Computed values

With HSE06@PBE, we obtain for the magnesium aluminum niobium oxide Mg4AlNbO8 (space group I-4, tetragonal) a theoretical direct gap Eg,dir of 5.164 eV. Calculations on the barium hafnium oxide Ba2HfO4 (space group I4/mmm, tetragonal) with hybrid DFT (HSE06) yield a theoretical direct gap Eg,dir of 5.058 eV. With hybrid DFT (HSE06), we obtain for the hafnium zirconium chloride HfZrCl8 (space group P2, monoclinic) (under 4 GPa) a theoretical direct gap Eg,dir of 4.491 eV. Calculations on the strontium hafnium tin oxide Sr2HfSnO6 (space group P4/mmm, tetragonal) with HSE06@PBE yield a theoretical direct gap Eg,dir of 4.828 eV. Calculations on the barium calcium hafnium oxide BaCaHf2O6 (space group P4/mmm, tetragonal) with DFT (PBE) yield a theoretical direct gap Eg,dir of 3.967 eV. With r2SCAN+rVV10, we obtain for CsKY2Cd2N4 (space group I-42m, tetragonal) a theoretical direct gap Eg,dir of 1.387 eV. Calculations on Ti2PtNiGe2 (space group P-4m2) with r2SCANh yield a theoretical direct gap Eg,dir of 1.194 eV. With DFT (PBE), we obtain for RbAu3S2 (space group C2/m) a theoretical direct gap Eg,dir of 1.379 eV. Calculations on GeSiO4 (space group I41/a, tetragonal) (in the ZrSiO4 lattice) with PBE0@PBE yield a theoretical direct gap Eg,dir of 2.908 eV. Calculations on perovskite SrTaNO2 (ε_biax = +1.5% in the (100) plane) with DFT (r2SCAN) yield a theoretical direct gap Eg,dir of 1.266 eV. In the lab, unstrained SrTaNO2 (perovskite, I4/mcm) shows an optical gap of 2.2 eV (diffuse reflectance). Calculations on the rubidium scandium oxide RbScO2 (space group P63/mmc, hexagonal) (biaxially strained by -4.5% in the (0001) plane, cell otherwise fixed) with HSEsol yield a theoretical direct gap Eg,dir of 5.575 eV. Calculations on the indium gallium nitride In2GaN3 (space group P3m1, trigonal) (under +3% shear between [1-100] and [0001]) with PBE0@PBE yield a theoretical direct gap Eg,dir of 1.708 eV.